Calculated properties

formula, symmetry, case, functional, remark, result, experimental value
interstitial H atom close to the interface of HfO2/SiO2 with Si0.75Ge0.25(001) pseudomorphically strained to Si, -, "0.7 Å into the amorphous SiO2 from interface 4, the lower (001) face of Si0.75Ge0.25 against SiO2, bonded to 1 O at charge +1, bonded to 1 Si at charge -1", HSE06, one site in one model; not converged with the cell's size; its depth differs with its charge; this method missed its lab check; includes rebonding, mass-weighted displacement ΔQ between the charge states (+1/-1) 23.0 amu^½ Å, -
bare Rh(111), -, "reaction Cu(acac)2 → Cu(acac)* + acac* (dissociative adsorption), 0.99 nm² cell", transition-state theory on rev-vdW-DF2//r2SCAN+rVV10, r2SCAN+rVV10 missed its lab check on barriers; a higher saddle may lie on the way; crowded by its periodic images; its electronic state is in doubt; r2SCAN+rVV10's magnetism here may be an artefact; the saddle covers only a later part of the step, "log10 of the rate constant of crossing the barrier in s⁻¹ (from the start of the path, 100 °C) 6.4; log10 of the rate constant of crossing the barrier in s⁻¹ (from the start of the path, 200 °C) 7.8; log10 of the rate constant of crossing the barrier in s⁻¹ (from the start of the path, 300 °C) 8.6; log10 of the rate constant of crossing the barrier in s⁻¹ (from the start of the path, 400 °C) 9.3", -
the gas-phase insertion Co(tmeda)Cl2 + SiH2 → Co(SiH2Cl)(tmeda)Cl, -, tmeda: tetramethylethylenediamine, ωB97X-D3(BJ), -, reaction entropy at 298 K and 1 bar -157.3 J/(mol K); zero-point contribution to the reaction enthalpy 15.5 kJ/mol, -
cubic La2O3, "Ia-3, #206", "Bi incorporated on the La sublattice, 8a site, 6-fold coordinated by O, average neighbour distance 2.45 Å, at the chemical potentials giving the lowest formation energy, μ_Bi = -1.83 eV and μ_La = -7.53 eV referenced to the elements", r2SCAN with HSE06 band edges, not checked against measurements, formation energy with Fermi level at valence band top (charge +2) -2.65 eV; formation energy with Fermi level at valence band top (charge +1) -0.94 eV; formation energy with Fermi level at valence band top (charge 0) 0.50 eV; formation energy with Fermi level at valence band top (charge -1) 4.57 eV; formation energy with Fermi level at valence band top (charge -2) 8.30 eV; formation energy with Fermi level in mid gap 0.50 eV, -
gaseous FeCl3, -, name: iron trichloride, binary-encounter-Bethe (BEB) theory on Hartree-Fock orbitals with an ωB97M-V threshold, not checked against measurements; Hartree-Fock's electronic state may differ from DFT's, total electron-impact ionization cross section at 12 eV 0.0276 Å²; total electron-impact ionization cross section at 15 eV 0.979 Å²; total electron-impact ionization cross section at 20 eV 3.89 Å²; total electron-impact ionization cross section at 30 eV 7.63 Å²; total electron-impact ionization cross section at 50 eV 10.8 Å²; total electron-impact ionization cross section at 70 eV 11.4 Å², -
bare Co(0001), -, "reaction Ru(EtCp)2 → Ru(EtCp)* + EtCp* (Ru(EtCp)2 = bis(ethylcyclopentadienyl)ruthenium) at a full inhibitor layer of 3-hexyne (bound by hexyne → C6H9* + ½ H2; 3.4 per nm²), 1.47 nm² cell, gas at 10 Pa", transition-state theory on r2SCAN+rVV10, "not checked against measurements; a surface atom is drawn up, over an unknown barrier; from a constrained structure, not a true saddle; with estimated vibrations", log10 of the prefactor of the reaction from the adsorbed state in s⁻¹ (250 °C) 13.1; log10 of the rate constant of the reaction from the adsorbed state in s⁻¹ (250 °C) -46.4, -
gas-phase dissociative ionization e⁻ + AlMe(CF3) → Al(CF3)⁺ + CH3 + 2 e⁻, -, -, r2SCAN-D4//ωB97X-D3(BJ), not checked against measurements, thermochemical threshold energy at 0 K 10.40 eV, -
gas-phase conversion of MoF6 to Mo(CH3O)F5 via protonolysis by CH3OH with release of HF, -, -, ωB97M-V//ωB97X-D3(BJ), this method missed its lab check on activation energies, "activation enthalpy at 298 K (from separated reactants, singlet path) 39.3 kJ/mol", -
a-SiO2 with a surface OH coverage of 4.1 per nm², -, "reaction [C2H3O2]* + WCl5 → Cl* + [C2H3O2]WCl4 at a full inhibitor layer of acetic acid (bound by AcOH + OH* → C2H3O2* + H2O; 3.4 per nm²), less one molecule per cell,, in-plane cell area 1.45 nm²", r2SCAN+rVV10, an unconfirmed saddle; one patch of a glass that a learned potential made; the slab has a lower form, Bader charge of the reacting Si atom at the transition state 3.28 e; Bader charge of the reacting O atom at the transition state -1.34 e; Bader charge of the reacting W atom at the transition state 2.36 e; Bader charge of the reacting Cl atom at the transition state -0.62 e, -
AlB2-type TaB2, -, -, PBEsol, -, lattice constant a 3.0865 Å; lattice constant c 3.2809 Å, a = 3.085 Å (hexagonal)
the reaction SiO* → O* + Si* on Si-terminated hexagonal MoSi2(10-11), -, -, rev-vdW-DF2, -, O-Si distance in the transition state (breaking bond) 2.59 Å; magnitude of the transition state's imaginary frequency (rigid slab) 133 cm-1; net Bader charge on the adsorbate in the transition state -1.16 e; zero-point correction to the forward barrier -0.01 eV, -
the gas-phase reaction Hf(OMe)3(SMe) → Hf(OMe)3 + SMe, -, -, a collision-limit estimate on CCSD(T)//PBE0-D3(BJ), not checked against measurements, log10 of an upper bound on the high-pressure rate constant in s⁻¹ (200 °C) -20.8; log10 of an upper bound on the high-pressure rate constant in s⁻¹ (300 °C) -13.6; log10 of an upper bound on the high-pressure rate constant in s⁻¹ (400 °C) -8.5, -
vacuum-separated Hf0.5Zr0.5O2 (101) slab containing 12 cation planes and constructed from the non-centrosymmetric orthorhombic structure (space group Pca2_1), -, "polar along c, Hf and Zr ordered in alternate layers, positive face carrying 1 extra OH⁻ and negative face 1 extra H⁺ per 37 Å²", r2SCAN+rVV10, not checked against measurements, spacing between cation layers 1 and 2 (counted from the polarization's positive face) 1.649 Å; spacing between cation layers 2 and 3 (counted from the polarization's positive face) 1.838 Å; spacing between cation layers 3 and 4 (counted from the polarization's positive face) 1.830 Å; spacing between cation layers 4 and 5 (counted from the polarization's positive face) 1.809 Å; spacing between cation layers 5 and 6 (counted from the polarization's positive face) 1.811 Å; spacing between cation layers 6 and 7 (counted from the polarization's positive face) 1.820 Å, -
adlayer of atomic N on Al-terminated γ-TiAl(110), -, slab cell with a surface area of 1.37 nm², rev-vdW-DF2, "not checked against measurements; the surface itself rearranges; lies above a mixture of thinner and denser layers in rev-vdW-DF2; may be far too high, as forms that rebuild the surface were set aside", "mean formation energy per adsorbate (11.0 per nm², against N2(g)) -1.71 eV; mean formation energy per adsorbate (11.7 per nm², against N2(g)) -1.73 eV; mean formation energy per adsorbate (13.9 per nm², against N2(g)) -1.76 eV", -
clean CoSi2(111) with the surface stacking sequence Si/Co/Si, -, "F atom (bonded to Si of the surface) of reacted WF6 (split into F5W (on Co and Si) and F (on Si)), coverage 0.91 × 10¹⁴ cm⁻²", RPBE ΔSCF on r2SCAN+rVV10 geometries, not checked against measurements; other products may be lower, "core-level F 1s binding-energy shift (relative to F bonded to W in gaseous WF6, after adding the adsorbate-free surface's work function) -3.61 eV", -
CH3I on the mixed aluminum/cobalt-terminated CoAl (110) surface, -, -, RPBE//rev-vdW-DF2, the same calculation in rev-vdW-DF2 missed its lab check on binding energies, harmonic free energy of adsorption at 10 Pa (200 °C) 0.85 eV; harmonic free energy of adsorption at 10 Pa (300 °C) 1.08 eV; harmonic free energy of adsorption at 10 Pa (400 °C) 1.30 eV, -
hcp Ru, -, "interstitial N (N(i)) diffusion, path: the lowest for long-range travel along one line", PBEsol, a rival form or path lies close; this method missed its lab check, migration barrier at a hydrostatic volume change of -1.5% 1.138 eV; migration barrier at a hydrostatic volume change of +1.5% 0.997 eV; migration barrier at -2% biaxial strain in the (001) plane 1.646 eV; migration barrier at +2% biaxial strain in the (001) plane 0.658 eV; migration barrier at -1% strain under uniaxial stress along [100] 1.153 eV; migration barrier at +1% strain under uniaxial stress along [100] 0.974 eV, -
AlSb, F-43m, "interstitial H, with the pure elements as reservoirs", r2SCAN+rVV10 with HSE06 band edges, not checked against measurements, formation energy with Fermi level in mid gap 1.06 eV; most stable charge with Fermi level in mid gap -1 e, -
oxygen vacancy in amorphous indium–gallium–zinc oxide (In:Ga:Zn atomic ratio 1:3:2), -, "structure 2, 168 atoms per cell", HISS + transition-state theory with r2SCAN prefactors, a learned potential made the glass; not checked against measurements, "activation energy of the defect's diffusivity (charge +2, 100 to 400 °C) 2.23 eV; log10 of the diffusivity's Arrhenius prefactor in cm²/s (charge +2, 100 to 400 °C) -0.8", -
gas-phase conversion of TaI5 to TaClI4 via protonolysis by HCl with release of HI, -, -, PBE0-D3(BJ)//ωB97X-D3(BJ), the same calculation in ωB97M-V missed its lab check on transition metals' reaction enthalpies, reaction enthalpy at 298 K -11.7 kJ/mol, -
elementary step CH2CC* + O* → CHCC* + OH* on Mo(321), -, -, rev-vdW-DF2, -, C-H distance in the transition state (breaking bond) 1.42 Å; H-O distance in the transition state (forming bond) 1.29 Å; magnitude of the transition state's imaginary frequency (rigid slab) 1554 cm-1; net Bader charge on the adsorbate in the transition state -2.40 e; zero-point correction to the forward barrier -0.15 eV, -
amorphous HfO2 surface at a coverage of 6.7 OH per nm², -, "N atom (bonded to 2 C and Zr; one of 2 alike) of intact adsorbed ZrCp(NMe2)3, coverage 0.84 × 10¹⁴ cm⁻²", HSE06 ΔSCF on r2SCAN+rVV10 geometries, "not checked against measurements; one small patch, and a learned potential made the glass; a bond of the surface opens", core-level N 1s binding-energy shift (relative to N bonded to 2 C and Zr in gaseous ZrCp(NMe2)3) -0.60 eV, -
tetragonal NiZn, -, -, r2SCAN+rVV10//rev-vdW-DF2, not checked against measurements, harmonic free energy of formation at 200 °C -0.237 eV/atom; harmonic free energy of formation at 300 °C -0.233 eV/atom; harmonic free energy of formation at 400 °C -0.229 eV/atom, -
Ti atom at an interstitial site inside a suspended 2H-WS2 monolayer, -, -, HSE06, the same atoms are lower as another defect; not checked against measurements, binding energy of the free neutral atom to the sheet (positive if bound) -0.17 eV, -
Σ15 (5-12)[11-2] symmetric tilt grain boundary in fcc Al, -, -, r²SCAN, -, "radius of the largest interstitial hole, to the nearest nucleus 2.41 Å", -
splitting of a free C2HCl3 molecule into neutral CCl2CH and Cl fragments, -, parent molecule: trichloroethylene, PBE0-D3(BJ)//ωB97X-D3(BJ), not checked against measurements, bond dissociation energy at 0 K 4.03 eV, -
L12 Ni3Si, -, -, r²SCAN, not checked against measurements, product ρλ of resistivity and mean free path (constant mean free path) 24.1 ×10⁻¹⁶ Ω m², -
Ta in place of Li at the 180° domain wall on (11-20) in R3c LiTaO3, -, "the Y wall, charge +4, defect at (0.25, 0.25, 0.25) of the non-polar parent's rhombohedral cell, one defect per 81 Å² of wall", HSE06 on r2SCAN+rVV10 geometries, "not checked against measurements; the periodic cell distorts the wall's potential step; uncorrected for its images' field, which can attract the wall", barrier for the wall to step through the defect (easier direction) 1.268 eV; barrier for the wall to step through the defect (harder direction) 1.282 eV; highest overall climb for the wall to pass the defect (easier direction) 1.282 eV; highest overall climb for the wall to pass the defect (harder direction) 1.315 eV, -
the aqueous cleavage of the Si-C bond of SiF3-CH3 (a cluster model of a low-k organosilicate) by HF2⁻, -, "1 further explicit water, etchant at 1 mol/L, associative path", DLPNO-CCSD(T)/CBS//B3LYP-D4 plus ωB97M-V/SMD solvation, "this method missed its lab check; with so few waters the separated reactants lie too high, so the etchant seems too reactive", "Gibbs energy of the reactant complex relative to the separated reactants (25 °C) 30.3 kJ/mol; Gibbs energy of the first transition state relative to the separated reactants (Si-F forms and H transfer, 25 °C) 34.4 kJ/mol; Gibbs energy of the intermediate relative to the separated reactants (adduct, 25 °C) 3.8 kJ/mol; Gibbs energy of the second transition state relative to the separated reactants (Si-F forms, Si-C breaks and 2 H transfers, 25 °C) 133.3 kJ/mol; Gibbs energy of the product complex relative to the separated reactants (25 °C) -125.5 kJ/mol", -
"InGaZnO4 (amorphous, low density, 4.75 g/cm³)", -, "O atom (bonded to 2 In and 1 Ga; 3.19 Å from the defect) at interstitial H (charge +1; as a hydroxyl; nearest metals Ga at 2.5 Å, In at 2.8 Å, In at 2.9 Å, In at 3.0 Å and In at 3.0 Å)", LAK on r2SCAN geometries, such values missed their lab check; a learned potential made the glass; includes a lasting rearrangement of the glass, quadrupole coupling C_Q of ¹⁷O 4.34 MHz, -
Ru(0001)/bcc Ta(110) CSL heterointerface containing H, -, "one impurity atom per 0.76 nm², near-coincidence match of 6:5 surface cells, in-plane rotation 19.5°, misfit accommodated by straining the tantalum 0.2% and -1.8%", RPBE, "the same calculation in r2SCAN missed its lab check; an idealized interface, with no sites tried inside the Ta; the conductor would break within itself first", Rice-Wang change in the work of separation per solute atom (negative if embrittling) (solute on the Ru fracture surface) -0.34 eV, -
the reaction Ti(N(CH3)2)(NH2)* + H* → Ti(NH2)* + HN(CH3)2* on N/Ti-terminated TiN(100), -, -, harmonic transition-state theory on rev-vdW-DF2, "this method missed its lab check on barriers; the saddle is only one stage's, and another may be higher; DFT didn't follow the whole path", "log10 of the forward rate constant in s⁻¹ (200 °C, per site at unit coverages) -5.6; log10 of the forward rate constant in s⁻¹ (300 °C, per site at unit coverages) -2.2; log10 of the forward rate constant in s⁻¹ (400 °C, per site at unit coverages) 0.1; log10 of the backward rate constant in s⁻¹ (300 °C, per site at unit coverages) 8.6", -